crystal  case  method  effective coordination number of Al  mean bond length of Al [Å]  effective coordination number of Sc  mean bond length of Sc [Å]  effective coordination number of Ca  mean bond length of Ca [Å]
Ca/Ti co-doped rocksalt Al0.75Sc0.25N with 8.33% Ca and 8.33% Ti on the cation sites  stress-free, one quasi-random Al28Sc12Ti4Ca4N48 cell  r2SCAN+rVV10  5.6  2.060  5.8  2.181  5.8  2.286